{"compound": "cubic Ca2AuN", "space_group": "Fm-3m, cubic", "system": "under 7.5 GPa pressure", "method": "AM05", "remark": "doubtful: the gap is so narrow that the bands may be inverted", "directional harmonic mean hole mass ⟨1/mh*⟩⁻¹ [m0]": 0.222}
{"compound": "trigonal Ga2NAs", "space_group": "P3m1, trigonal", "method": "DFT-PBEsol", "lattice parameter a [angstrom]": 3.571, "c lattice constant [angstrom]": 6.024, "density [g/cm3]": 5.700, "average nearest-neighbor distance ⟨dNN⟩ [angstrom]": 2.090}